Crystal; Space group; System; Theory; Maximum local spin moment [μ_B]; E − E(FM start) [meV per V atom]
MgVI4; #12; UUD spin structure; rev-vdW-DF2; 2.582; 2.138